DFT results

Within transition-state theory on rev-vdW-DF2//r²SCAN+rVV10, the reaction O-H* + Mo(MeCp)(CO)2(NO) → O-Mo(CO)2(NO)* + MeCpH (Mo(MeCp)(CO)2(NO) = dicarbonyl(methylcyclopentadienyl)(nitrosyl)molybdenum) at a full inhibitor layer of acetic acid (bound by AcOH + OH* → C2H3O2* + H2O; 3.4 per nm²) on non-crystalline SiO2 with 4.1 surface OH groups per square nanometer (1.45 nm² surface unit cell, gas-phase pressure of 10 Pa) (remark: not checked against measurements; one patch of a glass that a learned potential made; the slab has a lower form; with estimated vibrations) is found to have a log10 of the net rate per site in s⁻¹ at 150 °C, ignoring competing reactions of -24.7, a log10 of the net rate per site in s⁻¹ at 250 °C, ignoring competing reactions of -20.2 and a log10 of the net rate per site in s⁻¹ at 350 °C, ignoring competing reactions of -17.1.

Within transition-state theory on rev-vdW-DF2//r²SCAN+rVV10, the reaction [C5H7O2]* + Hf(MeCp)2Me2 → Me* + [C5H7O2]Hf(MeCp)2Me* (Hf(MeCp)2Me2 = dimethylbis(methylcyclopentadienyl)hafnium) at a full inhibitor layer of acetylacetone (enol) (bound by Hacac + OH* → C5H7O2* + H2O; 3.3 per nm²) on non-crystalline HfO2 with 6.7 surface OH groups per square nanometer (1.19 nm² surface unit cell, gas-phase pressure of 10 Pa) (remark: not checked against measurements; from a constrained structure, not a true saddle; one patch of a glass that a learned potential made; the final products' energy is unknown; with estimated vibrations) is found to have a log10 of the net rate per site in s⁻¹ at 150 °C, ignoring competing reactions of -32.1, a log10 of the net rate per site in s⁻¹ at 250 °C, ignoring competing reactions of -26.6 and a log10 of the net rate per site in s⁻¹ at 350 °C, ignoring competing reactions of -22.8.

The reaction [C4H9S]* + AlEt3 → Et* + [C4H9S]AlEt2 (AlEt3 = triethylaluminium) at a full inhibitor layer of butanethiol (bound by BuSH → C4H9S* + ½ H2; 6.1 per nm²) on clean (111) facet of Cu (1.48 nm² surface unit cell, gas-phase pressure of 10 Pa) was studied in transition-state theory on optB88-vdW//r²SCAN+rVV10 (remark: not checked against measurements; a higher saddle may lie on the way; a surface atom is drawn up, over an unknown barrier; an inhibitor lifts off the surface, over an unknown barrier; an unconfirmed saddle; with estimated vibrations), where its log10 of the net rate per site in s⁻¹ at 150 °C, ignoring competing reactions equals -15.6, its log10 of the net rate per site in s⁻¹ at 250 °C, ignoring competing reactions equals -11.8 and its log10 of the net rate per site in s⁻¹ at 350 °C, ignoring competing reactions equals -9.5.

Within transition-state theory on r²SCAN+rVV10, the reaction SiMe2(tBu)(NMe2) → SiMe2(tBu)* + NMe2* (SiMe2(tBu)(NMe2) = (tert-butyl)(dimethylamino)dimethylsilane) on clean (110) facet of W (1.13 nm² surface unit cell, gas-phase pressure of 10 Pa) (remark: this method missed its lab check on sticking probabilities; crowded by its periodic images; with estimated vibrations) is found to have a log10 of the net rate per site in s⁻¹ at 150 °C, ignoring competing reactions of 2.9, a log10 of the net rate per site in s⁻¹ at 250 °C, ignoring competing reactions of 1.7, a log10 of the net rate per site in s⁻¹ at 350 °C, ignoring competing reactions of 0.9 and a log10 of the net rate per site in s⁻¹ at 450 °C, ignoring competing reactions of 0.2.

Within transition-state theory on rev-vdW-DF2//r²SCAN+rVV10, the reaction [C4H9S]* + RuCpEt(CO)2 → [C4H9S]Ru(C5H5)Et(CO)* + CO (RuCpEt(CO)2 = dicarbonyl(cyclopentadienyl)(ethyl)ruthenium) at a full inhibitor layer of butanethiol (bound by BuSH → C4H9S* + ½ H2; 5.7 per nm²), less one molecule per cell, on bare Ru(0001) (1.57 nm² cell, gas at 10 Pa) (remark: not checked against measurements; from a constrained structure, not a true saddle; the final products' energy is unknown; with estimated vibrations) is found to have a log10 of the net rate per site in s⁻¹ at 150 °C, ignoring competing reactions of -31.7, a log10 of the net rate per site in s⁻¹ at 250 °C, ignoring competing reactions of -26.2 and a log10 of the net rate per site in s⁻¹ at 350 °C, ignoring competing reactions of -22.5.

The reaction Ru(tmm)(CO)3 → Ru(tmm)(CO)2* + CO* (Ru(tmm)(CO)3 = tricarbonyl(trimethylenemethane)ruthenium) at a full inhibitor layer of octylphosphonic acid (bound by OctPO3H2 → PC8H18O3* + ½ H2; 5.0 per nm²) on clean (100) surface of TiN (1.78 nm² surface unit cell, gas-phase pressure of 10 Pa) was studied in transition-state theory on r²SCAN+rVV10 (remark: not checked against measurements; from a constrained structure, not a true saddle; the final products' energy is unknown; with estimated vibrations), where its log10 of the net rate per site in s⁻¹ at 150 °C, ignoring competing reactions equals -57.6, its log10 of the net rate per site in s⁻¹ at 250 °C, ignoring competing reactions equals -47.1 and its log10 of the net rate per site in s⁻¹ at 350 °C, ignoring competing reactions equals -39.9.

Within transition-state theory on optB88-vdW//r²SCAN+rVV10, the reaction Si(NCO)4 → SiC4N4O4* (in which the surface's Si-N bond parts) on a-Si3N4 with 4.3 NH2/nm² and 4.3 NH/nm² (1.16 nm² surface unit cell, gas-phase pressure of 10 Pa) (remark: r2SCAN+rVV10 missed its lab check on sticking probabilities; its edge-sharing tetrahedra may be unusually reactive; one patch of a glass that a learned potential made; the adsorbed and transition states count from slightly different forms of the surface; the product can fall back, so it assumes a further step that takes 1 s; the reference surface relaxed to a lower form; the slab has a lower form; the surface rearranged as it relaxed; with estimated vibrations) is found to have a log10 of the net rate per site in s⁻¹ at 150 °C, ignoring competing reactions of -1.6, a log10 of the net rate per site in s⁻¹ at 250 °C, ignoring competing reactions of -2.1, a log10 of the net rate per site in s⁻¹ at 350 °C, ignoring competing reactions of -2.6 and a log10 of the net rate per site in s⁻¹ at 450 °C, ignoring competing reactions of -4.2.